compound  symmetry  system  method  remark  kink energy [meV]  estimated mean separation of thermally excited kinks (25 °C, independent-kink approximation) [nm]  estimated mean separation of thermally excited kinks (200 °C, independent-kink approximation) [nm]  estimated mean separation of thermally excited kinks (400 °C, independent-kink approximation) [nm]
Ta  Im-3m  kink in the step along [1-11] on the (110) surface, unreconstructed, from the vicinal (17 14 -5) and (15 10 -3) surfaces with kinks 12.3 and 10.4 Å apart and terraces 9.6 and 9.1 Å wide, mean of its two sorts of kink  LDA on rescaled PBEsol geometries  the same calculation in r2SCAN+rVV10 missed its lab check; not converged with the slab's thickness or the k-mesh  171  110  9.7  3.0
Ir  Fm-3m, No. 225  kink in the close-packed A ledge with a square microfacet on the (111) surface plane, using the kinked (15 13 23) surface without reconstruction, kink separation 12.2 Å, terraces of width 8.9 Å  PBEsol  the same calculation in r2SCAN+rVV10 missed its lab check; not converged with the slab's thickness or the k-mesh  288  10000  160  20